Calculated properties

PtMo₃Se₈ (space group R3̄); PBEsol (remark: without LO-TO splitting); maximum zone-center phonon frequency (no LO-TO splitting) 232 cm⁻¹